DFT results

Cu₃Ta₂O₈ [P1̄, No. 2], V_O⁰
functional: r2SCAN meta-GGA
vacancy-induced change in total magnetic moment: 2 μB

MnCo₁₀Ga₄Al₅(1 3 2) slab [I4/m, No. 87]
functional: RPBE
adsorption energy of atomic hydrogen at the GGA-RPBE level: -0.67 eV
adsorption energy of atomic nitrogen at the GGA-RPBE level: -0.69 eV
DFT-RPBE ΔΔE_ads(H − N): 0.01 eV

LiNbO2 [P-6m2], neutral Nb vacancy
functional: r2SCAN meta-GGA
vacancy-induced change in total magnetic moment: 1 μB

HfTa₉O₂₅ [P1̄, No. 2], element: O
functional: r2SCAN meta-GGA
formation energy of a surface O vacancy: -0.07 eV

Ni₂Pd₃Pt₅ [P4/mmm, No. 123]
functional: r2SCAN meta-GGA
density ρ: 16.36 g/cm^3
E_hull (compound itself excluded from the hull): 34 meV atom⁻¹
cohesive energy per atom: 5.07 eV/atom
electronic DOS g(E_F): 1.07 per eV per atom

cubic double perovskite strontium iron molybdenum oxide
functional: r2SCAN meta-GGA
magnetic moment: 0.40 μB per atom
experimental value: Sr2FeMoO6 (double perovskite, I4/m): saturation moment per atom = 0.36 μB

Ni₂TaSi(112̄0) slab [P6₃/mmc, No. 194], no spin
functional: DFT (PBEsol)
workfunction: 5.18 eV

ordered Mg₀.₅Cd₀.₅S [P4̄m2, No. 115]
functional: HSE06 hybrid DFT
computed VBM–CBM gap: 3.15 eV